VLi2Se2 (P-4m2, tetragonal); SevenNet-l3i5 (machine-learned potential); arithmetic mean of the Voigt and Reuss shear moduli 12.79 GPa; Young's modulus E in the Hill approximation 33.68 GPa; stiffness matrix element C11 43.79 GPa; stiffness matrix element C12 25.55 GPa; stiffness matrix element C13 22.51 GPa; stiffness matrix element C33 47.03 GPa
Ge3Si3N8 (C2, monoclinic), biaxially strained by +2.4% in the (010) plane, cell otherwise fixed; DFT (PBE); average nearest-neighbor distance ⟨d_NN⟩ 1.798 angstrom; minimum first-shell distance around Ge 1.873 angstrom; maximum first-shell bond length around germanium 1.918 angstrom
CdI2-type platinum diselenide, biaxial ε_∥ = +1%, (0001) plane; PBE+D3(BJ) (remark: without LO-TO splitting); highest optical phonon frequency at Γ 214 cm-1
Sn3HfS8 (P2/m, monoclinic), biaxial ε_∥ = +1%, (001) plane; HSE06@PBE; calculated minimum direct band gap 1.468 eV
W2S3Te (P3m1, trigonal), uniaxial ε_[1-100] = +1%, ε_⊥ = 0; rev-vdW-DF2; average nearest-neighbor distance ⟨d_NN⟩ 2.478 angstrom; minimum first-shell distance around Te 2.716 angstrom; maximum first-shell bond length around tellurium 2.722 angstrom
Co3FeS8 (R-3, rhombohedral), biaxial ε_∥ = -2%, (0001) plane; DFT-LDA; calculated band gap 0.00 eV
Nb2TaN3 (Pmn21, orthorhombic); DFT (PBEsol); average DOS within approximately ±0.4 eV of the Fermi level 0.108 states/eV per atom
KMgBiH6 (P3m1); SevenNet-0 (machine-learned potential) (remark: doubtful: it relaxed to a cell whose proportions differ from the given one's by over 8%); cell volume per atom 13.4 Å³/atom